DFT results

Formula; Case; Method; Remark; Transition level above valence band of 4H-SiC (+2/+1) [eV]; Transition level above valence band of 4H-SiC (+1/0) [eV]; Transition level above valence band of 4H-SiC (0/-1) [eV]
C_i near the SiO2/4H-SiC(1-100) interface; 0.6 Å into amorphous SiO2 from interface 2, bonded to 1 C + 1 O at charge +2 and to 1 C + 2 Si at charge -2; TASK; "one site in one model; the same calculation in HSE06 missed its lab check"; 0.19; 1.45; 2.61